Calculated properties

## bixbyite yttria, Hf<sub>Y</sub>–O<sub>i</sub> pair, charge state +1, at the Y site coordinated by 6 O at 2.25–2.33 Å
DFT (r2SCAN) results
remark: such values missed their lab check, which had only other elements
initial-state Y 3d binding-energy shift from the perfect crystal (one atom 2.9 Å from the defect's centre): 0.62 eV
initial-state Y 3d binding-energy shift from the perfect crystal (one atom 3.3 Å from the defect's centre): 0.23 eV
initial-state Y 3d binding-energy shift from the perfect crystal (one atom 3.7 Å from the defect's centre): 0.23 eV
initial-state Y 3d binding-energy shift from the perfect crystal (one atom 4.5 Å from the defect's centre): 0.24 eV